Simulation summary

Tb3CoPd2Al3 (Imm2)
functional: DFT-PBE
lattice parameter along the a axis: 4.364 Å
unit cell dimension b: 21.25 Å
length of lattice vector c: 7.673 Å